Compound; Space group; Case; Method; Computed band gap [eV]
CuSc₂Mg₂; #139; -; sX-LDA; 0.0
Bi3As5Te6; Pm; +2% biaxial strain in the (001) plane; hybrid DFT (HSE06); 0.0
GePb₄C₄Sn; #82; -; DFT (LDA); 0.0
In₆Sr₄O₁₂S; #217; -; DD-RSH-CAM; 4.0